Computed values

compound, space group, theory, formation energy from the elements [eV per atom]
Ba3SnSi3Se, R3c, r2SCAN+rVV10, -0.9
PbMo3O6(PO4)2, P2_1/m, r2SCAN+U, -2.1